Computed values

## reaction Ru(EtCp)2* → Ru(EtCp)* + (EtCp)* on Al/Ru-terminated RuAl(110)
r2SCAN+rVV10//rev-vdW-DF2 results
remark: the same calculation in rev-vdW-DF2 missed its lab check; the saddle is mainly another motion than the bond's breaking; the slab's lower magnetic state isn't used
activation energy (Ea) relative to the adsorbed reactant state: 1.97 eV
transition-state level on the energy profile, with the gas-phase reactant as zero: 0.46 eV